HSE run on wurtzite GaN in P63mc, Cd on Ga's site next to Sc on Ga's site, charge 0, spin 1/2, about Cs symmetry, nucleus: Ga with 4 N at 1.89 to 1.96 Å, 3.92 Å from the atom with the most spin, mean of 2 alike (remark: the isotropic part lacks core polarization) finished: principal ⁶⁹Ga hyperfine value (smallest in size) = -10.7 MHz, principal ⁶⁹Ga hyperfine value (middle in size) = -11.0 MHz, principal ⁶⁹Ga hyperfine value (largest in size) = -11.5 MHz
HSE run on beta-gallia, V_O-Li_Ga associate, charge +2, spin 1, on the Ga site with 4 O at a mean 1.84 Å and the O site with 3 Ga at a mean 1.91 Å, about Cs symmetry, nucleus: Ga with 4 O at 1.83 to 1.87 Å, 3.31 Å from the atom with the most spin, mean of 2 alike (remark: the isotropic part lacks core polarization) finished: principal ⁶⁹Ga hyperfine value (smallest in size) = -9.04 MHz, principal ⁶⁹Ga hyperfine value (middle in size) = -9.82 MHz, principal ⁶⁹Ga hyperfine value (largest in size) = -9.93 MHz